Compound & System & Method & Remark & Result \\
\hline
gaseous HfF2(NMe2) & name: (dimethylamido)difluorohafnium & binary-encounter-Bethe (BEB) theory on G0W0 levels//ωB97X-D3(BJ) & not checked against measurements & maximum total EI cross section 15.1 Å²; electron energy at the ionization cross section maximum 82 eV \\
gaseous AsH(CF3) & name: hydrido(trifluoromethyl)arsenic & binary-encounter-Bethe (BEB) theory on Hartree-Fock orbitals with an ωB97M-V threshold & this method missed its lab check & maximum total EI cross section 7.75 Å² \\
gaseous HfCl3(acac) & name: (acetylacetonato)trichlorohafnium & binary-encounter-Bethe (BEB) theory on G0W0 levels//ωB97X-D3(BJ) & not checked against measurements & maximum total EI cross section 29.4 Å²; electron energy at the ionization cross section maximum 74 eV \\
gaseous InMe(SMe) & name: (methanethiolato)(methyl)indium & binary-encounter-Bethe (BEB) theory on Hartree-Fock orbitals with an ωB97M-V threshold & this method missed its lab check & maximum total EI cross section 14.2 Å² \\
gaseous Mo(PhEt)(CO)3 & name: tricarbonyl(ethylbenzene)molybdenum & binary-encounter-Bethe (BEB) theory on G0W0 levels//ωB97X-D3(BJ) & not checked against measurements & maximum total EI cross section 35.4 Å²; electron energy at the ionization cross section maximum 76 eV \\
gaseous AsO2H & name: hydridodioxoarsenic & binary-encounter-Bethe (BEB) theory on G0W0 levels//ωB97X-D3(BJ) & this method missed its lab check & maximum total EI cross section 6.75 Å² \\
gaseous ZrCl3(OPh) & name: trichloro(phenoxo)zirconium & binary-encounter-Bethe (BEB) theory on G0W0 levels//ωB97X-D3(BJ) & not checked against measurements & maximum total EI cross section 29.1 Å²; electron energy at the ionization cross section maximum 73 eV \\
gaseous Al(NMe3) & name: (trimethylamine)aluminium & binary-encounter-Bethe (BEB) theory on G0W0 levels//ωB97X-D3(BJ) & this method missed its lab check & maximum total EI cross section 16.6 Å² \\
gaseous GaF(OH) & name: fluoro(hydroxo)gallium & binary-encounter-Bethe (BEB) theory on Hartree-Fock orbitals with an ωB97M-V threshold & this method missed its lab check & maximum total EI cross section 5.42 Å² \\
gaseous CFBrI2 & name: bromofluorodiiodomethane & binary-encounter-Bethe (BEB) theory on Hartree-Fock orbitals with an ωB97M-V threshold & this method missed its lab check & maximum total EI cross section 15.8 Å² \\
gaseous MgEt2 & name: diethylmagnesium & binary-encounter-Bethe (BEB) theory on G0W0 levels//ωB97X-D3(BJ) & this method missed its lab check & maximum total EI cross section 16.3 Å² \\
gaseous HfF2(OH)2 & name: difluorodihydroxohafnium & binary-encounter-Bethe (BEB) theory on G0W0 levels//ωB97X-D3(BJ) & not checked against measurements & maximum total EI cross section 10.3 Å²; electron energy at the ionization cross section maximum 100 eV \\
gaseous HfOF2 & name: difluorooxohafnium & binary-encounter-Bethe (BEB) theory on G0W0 levels//ωB97X-D3(BJ) & not checked against measurements & maximum total EI cross section 8.34 Å²; electron energy at the ionization cross section maximum 99 eV \\
gaseous WO(OH) & name: hydroxooxotungsten & binary-encounter-Bethe (BEB) theory on G0W0 levels//ωB97X-D3(BJ) & not checked against measurements & maximum total EI cross section 9.18 Å²; electron energy at the ionization cross section maximum 79 eV \\
gaseous YH & name: yttrium monohydride & binary-encounter-Bethe (BEB) theory on G0W0 levels//ωB97X-D3(BJ) & not checked against measurements & maximum total EI cross section 7.80 Å²; electron energy at the ionization cross section maximum 40 eV \\
gaseous SiF3(OAc) & name: (acetato)trifluorosilane & binary-encounter-Bethe (BEB) theory on Hartree-Fock orbitals with an ωB97M-V threshold & this method missed its lab check & maximum total EI cross section 10.9 Å² \\
gaseous TeO2 & name: tellurium dioxide & binary-encounter-Bethe (BEB) theory on Hartree-Fock orbitals with an ωB97M-V threshold & this method missed its lab check & maximum total EI cross section 6.67 Å² \\
gaseous PCl2(NEtMe) & name: dichloro(ethylmethylamino)phosphine & binary-encounter-Bethe (BEB) theory on Hartree-Fock orbitals with an ωB97M-V threshold & this method missed its lab check & maximum total EI cross section 19.1 Å² \\
gaseous B(NH2) & name: amidoboron & binary-encounter-Bethe (BEB) theory on G0W0 levels//ωB97X-D3(BJ) & this method missed its lab check & maximum total EI cross section 4.82 Å² \\
gaseous P(NH2)3 & name: triaminophosphine & binary-encounter-Bethe (BEB) theory on G0W0 levels//ωB97X-D3(BJ) & this method missed its lab check & maximum total EI cross section 12.3 Å² \\
gaseous SiH(SiH3)2 & name: hydridobis(silyl)silicon & binary-encounter-Bethe (BEB) theory on Hartree-Fock orbitals with an ωB97M-V threshold & this method missed its lab check & maximum total EI cross section 12.9 Å² \\
gaseous SbO2Cl & name: chlorodioxoantimony & binary-encounter-Bethe (BEB) theory on G0W0 levels//ωB97X-D3(BJ) & this method missed its lab check & maximum total EI cross section 10.1 Å² \\
gaseous Se(NH2)(NEt2) & name: amido(diethylamido)selenium & binary-encounter-Bethe (BEB) theory on Hartree-Fock orbitals with an ωB97M-V threshold & this method missed its lab check & maximum total EI cross section 19.2 Å² \\
gaseous Si(OMe)3(acac) & name: (acetylacetonato)trimethoxysilane & binary-encounter-Bethe (BEB) theory on Hartree-Fock orbitals with an ωB97M-V threshold & this method missed its lab check & maximum total EI cross section 28.5 Å² \\